{"formula": "(01-12) surface of α-AlF3 at its pentacoordinate site", "case": "reaction Al(NH2)3* → Al vacancy + Al(NH2)3(g) at a top Al atom (originally bonded to 5 F), A = 1.92 nm² per surface cell", "xc": "RPBE//r2SCAN+rVV10", "remark": "not checked against measurements; a state may be metastable", "desorption energy of the volatile etch product [eV]": 2.85}
{"formula": "NiCl2(10-14) slab", "case": "reaction Ni(CF3COO)2* → Ni vacancy + Ni(CF3COO)2(g) at a top Ni atom (originally bonded to 5 Cl), A = 1.44 nm² per surface cell", "xc": "r2SCAN+rVV10", "remark": "not checked against measurements; another spin state is close in energy", "desorption energy of the volatile etch product [eV]": 3.33}
{"formula": "β-ZrF4(-111)", "case": "reaction Zr(Me2amd)* + 3 F* → Zr vacancy + ZrF3(Me2amd)(g) (Me2amd = N,N'-dimethylacetamidinate) at a top Zr atom (originally bonded to 6 F), 1.80 nm² cell", "xc": "ωB97M-V//r2SCAN+rVV10", "remark": "not checked against measurements", "desorption energy of the volatile etch product [eV]": 3.22}
{"formula": "CoCl2(10-14) plus one CoCl2 unit", "case": "reaction Co(CO)* + 2 Cl* → CoCl2(CO)(g) at the added Co atom (originally bonded to 4 Cl), A = 1.49 nm² per surface cell", "xc": "HSE06-D3(BJ)//r2SCAN+rVV10", "remark": "not checked against measurements; another spin state is close in energy", "desorption energy of the volatile etch product [eV]": 2.22}
{"formula": "ZnF2(110) slab", "case": "reaction ZnI2* → Zn vacancy + ZnI2(g) at a top Zn atom (originally bonded to 5 F), A = 1.65 nm² per surface cell", "xc": "HSE06-D3(BJ)//r2SCAN+rVV10", "remark": "not checked against measurements; a state may be metastable", "desorption energy of the volatile etch product [eV]": 2.48}
{"formula": "MgCl2(10-14) slab", "case": "reaction Mg(HCOO)2* → Mg vacancy + Mg(HCOO)2(g) at a top Mg atom (originally bonded to 5 Cl), A = 1.56 nm² per surface cell", "xc": "HSE06-D3(BJ)//r2SCAN+rVV10", "remark": "not checked against measurements", "desorption energy of the volatile etch product [eV]": 3.25}
{"formula": "HfF4(100) slab", "case": "reaction Hf(OCH3)* + 3 F* → Hf vacancy + HfF3(OCH3)(g) at a top Hf atom (originally bonded to 6 F), A = 1.52 nm² per surface cell", "xc": "rev-vdW-DF2//r2SCAN+rVV10", "remark": "not checked against measurements", "desorption energy of the volatile etch product [eV]": 3.10}
{"formula": "MnCl2(10-14) slab", "case": "reaction Mn(NH3)2* + 2 Cl* → Mn vacancy + MnCl2(NH3)2(g) at a top Mn atom (originally bonded to 5 Cl), A = 1.58 nm² per surface cell", "xc": "r2SCAN+rVV10", "remark": "not checked against measurements", "desorption energy of the volatile etch product [eV]": 2.62}